Simulation summary

r2SCAN predicts that SnGe3S4 in Pmmm has a longest distance from Sn to its first shell of neighbours of 2.828 Å.